DFT results

| Formula | System | Theory | Remark | Result |
|---|---|---|---|---|
| nitrided SiO2 on the (0001) and (000-1) faces of 4H-SiC | added Al atom (bonded to 3 C at 1.91 to 1.92 Å; 3.5 Å into the 4H-SiC from the interface at the Si face (0001) of 4H-SiC) at Al on Si's site with added H (charge 0; 1.5 Å into the 4H-SiC from the interface at the Si face (0001) of 4H-SiC) in a stack | HSE06 ΔSCF | atoms' shifts narrowly missed their lab check; one small model of the interface | Al 2p CEBE (zero at E_V of 4H-SiC, scale calibrated to one measured line) 72.01 eV |
| the aqueous cleavage of the Si-O bond of SiF3-OTi(OH)3 (a cluster model of a silicate of Ti) by F⁻ | 3 further explicit waters, etchant at 1 mol/L, associative path | ωB97M-V/SMD//B3LYP-D4 | this method missed its lab check; includes the metal's uptake of water; the metal may hold too few waters; forms with a further bridge, which can be much lower, were left out | electronic energy ΔE of the third reaction intermediate (adduct) measured from the separated reactants -118.4 kJ/mol; E_elec rel. to isolated reactants (TS4, Si-O breaking) -78.8 kJ/mol; electronic energy ΔE of the product complex referenced to the free reactants -97.2 kJ/mol |
| w-AlN | complex formed by a magnesium-on-aluminum substitution and a titanium-on-aluminum substitution, charge 0, atom: Ti with 4 N at 1.87 to 1.94 Å, part of the defect | PBEsol ΔSCF on r2SCAN geometries | such values missed their lab check, which had only other elements | Ti 2p core-level binding energy shift relative to substitutional Ti on the Al site in charge state +1 -0.62 eV |
| the reaction SiH3SiHSiH3* → SiH3SiH* + SiH3* on Si-terminated HfSi(210) (axes b < c < a) | - | harmonic transition-state theory on RPBE//rev-vdW-DF2 | an adsorbate has partly split | log10 of the reverse rate constant in s⁻¹ at 300 °C, per site at unit coverages 7.0 |